We ran GGA-PBEsol on Cs2InBr5 (I4mm) and found that its Debye temperature ΘD from the average sound velocity is 91.08 K.
We ran GGA-PBEsol on a (101) slab of Nb2ZrN (#129) (9.4 Å thick film) and found that its near-Fermi-level density of states (DOS, window half-width ≈ 0.2 eV) is 0.844 states/eV per atom.